First-principles data

Task: estimate the DFT-PBEsol result for Y2Ni2Si in No. 71.
Answer: density of states within about 0.2 eV of the Fermi level 0.727 states/eV per atom, shear modulus (Hill average) 43.26 GPa, Young's modulus (Hill average) 114.7 GPa, Drude plasma energy (mean over directions) 3.837 eV, resistivity times mean free path, ρλ (mean over directions) 12.78 10⁻¹⁶ Ω m² and Poisson's ratio (Hill average) 0.326

Task: estimate the GFN1-xTB (tight binding) result for TiSi3C4 in No. 115.
Answer: elastic constant C13 133.3 GPa, elastic constant C33 259.1 GPa, elastic constant C44 83.75 GPa, Poisson's ratio (Hill average) 0.299, longitudinal speed of sound in a polycrystal 9.513 km/s and transverse speed of sound in a polycrystal 5.091 km/s

Q: What does DFT-r2SCAN give for Co2FePb in No. 225 (remark: without LO-TO splitting)?
A: The highest zone-center phonon is 199 cm-1.

Task: estimate the DFT-HSE06 result for Ga3Al2BAs6 in No. 156.
Answer: lattice constant a 3.921 Å, lattice constant c 19.29 Å, density 4.679 g/cm³ and mean distance to the nearest neighbour 2.357 Å

Task: estimate the WC result for SrOsIrSe6 in No. 149.
Answer: density of states within about 0.2 eV of the Fermi level 0.584 states/eV per atom

Q: What does MACE-MPA-0 (machine-learned potential) give for ordered MnFe2Al1.5In1.5 in No. 139 (remark: doubtful: the cell and its end members may not have kept one structure)?
A: The energy of mixing from MnFe2Al3 and MnFe2In3 in the P4/mmm structure is 101.9 meV/atom.

Task: estimate the WC result for K2SiCl6 in No. 225.
Answer: Poisson's ratio (Hill average) 0.263, longitudinal speed of sound in a polycrystal 3.426 km/s, transverse speed of sound in a polycrystal 1.942 km/s and elastic Debye temperature 220.7 K

Task: estimate the DFT-r2SCAN result for scheelite-type CaMoO4 in I41/a.
Answer: static dielectric constant 10.9
In the lab, CaMoO4 (I41/a) shows a static permittivity of 10.8 (ceramic, at microwave frequency).

Task: estimate the HSE06+BSE result for wurtzite GaN (strained +1.5% in shear between [0001] and [1-100]).
Answer: refractive index at 589 nm with excitons 2.462
Experimentally, unstrained GaN (wurtzite, P63mc) has a refractive index of 2.4 (at 555 nm, 300 K).

Q: What does DFT-HSE06 give for Mg3MoP4 in No. 31 (-1% [100] uniaxial strain) (remark: without LO-TO splitting)?
A: The highest zone-center phonon is 437 cm-1.

Task: estimate the DFT-r2SCAN result for Cd2AsAt in No. 122.
Answer: formation energy -0.44 eV/atom

Task: estimate the BLYP result for Ge11C5 in P3m1 (remark: doubtful: it includes the strain energy of another functional's geometry).
Answer: formation energy 1.04 eV/atom